{"formula": "cobalt germanide (CoGe)", "case": "film, in (100) orientation,, around 11 angstroms thick, outermost cobalt swapped out for platinum", "xc": "r2SCAN meta-GGA", "average DOS within approximately ±0.2 eV of the Fermi level [states/eV per atom]": 0.482}
{"formula": "rock-salt ZrN", "case": "neutral Nᵢ center, 32-atom host supercell, N-rich regime", "xc": "AM05", "remark": "doubtful: it includes the strain energy of another functional's geometry", "formation energy [eV]": 2.74}
{"formula": "(100) SiGeC₂ surface", "sg": "#115", "case": "H-capped slab of thickness 7.9 Å", "xc": "GGA-PBEsol", "electron affinity [eV]": 2.75}
{"formula": "magnesium cadmium zinc sulfide (Mg₂CdZnS₄)", "sg": "#6", "xc": "DFT-LDA", "atomic volume [Å³/atom]": 22.0}
{"formula": "SnGeSe₄", "sg": "#10", "xc": "PBE+D3(BJ)", "atomic volume [Å³/atom]": 23.8}
{"formula": "hafnium titanium silicide (HfTi₃Si₈)", "sg": "#5", "case": "Al_Si center (next to 2 Hf, 6 Si and 4 Ti), on 1 of 24 sublattice sites", "xc": "GGA-PBEsol", "a-axis length [Å]": 3.562, "unit-cell parameter b [Å]": 13.59, "lattice parameter c [Å]": 7.184, "⟨d⟩ from the doped site to its 12 NNs [Å]": 2.771, "relative variation of the volume per atom [%]": 0.329}
{"formula": "(010) Mg₄Se₃Te surface", "sg": "#8", "case": "film 4.3 angstroms in thickness", "xc": "DFT-LDA", "IP [eV]": 6.33}
{"formula": "Rb3Ag2AuC6N6", "sg": "P-1", "xc": "PET-OMat-S (machine-learned potential)", "arithmetic mean of the Voigt and Reuss shear moduli [GPa]": 3.64, "Young's modulus E in the Hill approximation [GPa]": 9.77, "Γ-point frequency of the computational cell's topmost phonon branch [1/cm]": 2181, "mixing enthalpy with respect to R3̄ RbAuC₂N₂ and R3̄ RbAgC₂N₂ [meV atom⁻¹]": -1.485}